At the r2SCAN+rVV10 level, the reaction NH3(g) → NH2* + H* (dissociative adsorption; NH2 goes to the Ge adatom and H to the Ge rest atom) at an adatom and the nearest rest atom (bare Ge and bare Ge) on clean Ge(111) 2×2 surface with Ge adatoms (in-plane supercell area 1.66 nm²) shows a ZPE(TS) − ZPE(adsorbed state) of -0.16 eV, a difference in zero-point energy between the transition state and the separated reactants of -0.08 eV, a zero-point correction to E_ads before reaction of 0.09 eV and a ZPE contribution to the overall reaction energy, from the separated reactants to the product of -0.04 eV.
According to r2SCAN+rVV10, the reaction O-GaMe2* + tBuOH → O-GaMe(OtBu)* + CH4 (co-reactant's ligand exchange; following O-H* + GaMe3 → O-GaMe2* + CH4; the grafted Ga is bonded to one O and one OH of the surface) on OH-terminated α-cristobalite SiO2(101) with 4.9 OH nm⁻² as single silanols (A_cell = 1.63 nm²) has a ZPE contribution to Ea (from the adsorbed state) of -0.17 eV, a zero-point vibrational energy (ZPVE) correction to the transition state energy with respect to the isolated reactants of -0.15 eV, a zero-point correction to the adsorption energy of the unreacted molecule of 0.02 eV and a ΔZPE (separated reactants → separated products) of -0.07 eV.
At the r2SCAN+rVV10 level, the ligand transfer F* + TaCl5 → Cl* + TaFCl4, which hands Cl to a top Zn atom (originally bonded to 4 F and 1 O) on fluorinated wurtzite ZnO(10-10), with 11.9 F per nm² (1.34 nm² cell) (remark: the surface is metastable, as it has a lower form) shows a ΔE_ZPE for the barrier measured from the adsorbed state of -0.01 eV, a ΔZPE‡ (separated reactants → TS) of 0.02 eV, a ΔZPE of adsorption before reaction of 0.03 eV and a ΔZPE of reaction (separated reactants → separated products) of 0.00 eV.
At the r2SCAN+rVV10 level, the reaction O-H* + AlMe3 → O-AlMe2* + CH4 (first ligand exchange) on amorphous Al2O3 with 7.2 OH per nm² (1.11 nm² cell) (remark: one patch of a glass that a learned potential made) shows a ZPE(TS) − ZPE(adsorbed state) of -0.10 eV, a difference in zero-point energy between the transition state and the separated reactants of 0.00 eV, a zero-point correction to E_ads before reaction of 0.09 eV and a ΔZPE of reaction (separated reactants → separated products) of 0.07 eV.